GW (G0W0@r2SCAN) run on ZnN4H8Cl2 (C2/m), Br_{Cl} defect, 1 in 6 finished: calculated max. energy gap near EF = 7.101 eV, calculated energy of the lowest unoccupied state relative to the highest occupied state = 7.101 eV